MgZnSe2 [P3m1] / HSE06@PBE / calculated electronic band gap 2.64 eV